Calculated properties

Task: estimate the Boltzmann equation in PET-MAD, on a structure that the potential relaxed and DFT didn't result for Sr2GeO4 (strontium orthogermanate) [P21/c, No. 14] (temperature: 300).
Answer: mean lattice thermal conductivity at 300 K by the Boltzmann equation in a learned potential 2.03 W/(m K), lattice thermal conductivity in its best direction at 300 K by the Boltzmann equation in a learned potential 2.56 W/(m K), lattice thermal conductivity in its worst direction at 300 K by the Boltzmann equation in a learned potential 1.60 W/(m K), ratio of the best direction's lattice thermal conductivity to the worst's at 300 K by the Boltzmann equation in a learned potential 1.60, mean lattice thermal conductivity with one isotope of each element at 300 K by the Boltzmann equation in a learned potential 2.03 W/(m K) and mean width of the phonons, as a share of their frequency, at 300 K by the Boltzmann equation in a learned potential 3.20 %

Q: What does r2SCAN+U, with HSE06's ε∞ give for graftonite Fe3(PO4)2 [P21/c]?
A: The static dielectric constant is 10.

Task: estimate the DFT (r2SCAN) result for AlSi4C4N [R3m, No. 160].
Answer: energy above competing phases 26 meV/atom

Q: What does DFT (r2SCAN) give for MgGeTeO6 [P42nm, No. 102]?
A: The energy above competing phases is 6 meV/atom.

Q: What does DFT (r2SCAN) give for NbMo2Al [Cmmm, No. 65]?
A: The bulk modulus is 207 GPa.

Q: What does DFT (r2SCAN) give for the (0001) surface of Ta9Os8AuSn3Sb6 [P31m] (remark: may be polar)?
A: The surface energy is 1.9 J/m².

Q: What does hybrid DFT (HSE06) give for BaC2O5 (barium pyrocarbonate) [Pc, No. 7]?
A: The calculated band gap is 7.2 eV.

Task: estimate the r2SCAN+U result for Ag3Cu8AuO6 (100) [C2/m, No. 12] (remark: may be polar).
Answer: surface energy 0.7 J/m²